DFT results

1. α-cristobalite SiO2(101) with 4.9 single silanols per nm², reaction O-SiCl3* + OH → O-SiCl2(OH)* + Cl (ligand's substitution by a radical; following O-H* + SiCl4 → O-SiCl3* + HCl; the grafted Si is bonded to one O of the surface), 1.63 nm² cell: r2SCAN+rVV10 (remark: charges from the smooth valence density) Bader charge of the reacting Si atom at the transition state 2.99 e, Bader charge of the reacting Cl atom at the transition state -0.60 e, Bader charge of the reacting O atom at the transition state -0.73 e